crystal & symmetry & case & method & average nearest-neighbor distance [angstrom] & film thickness (nucleus to nucleus) [angstrom] & minimum interatomic distance [angstrom] \\
\hline
WCr3 & Fm-3m & (110) surface, 8.2 Å film & GGA-PBEsol & 2.426 & 6.232 & 2.404 \\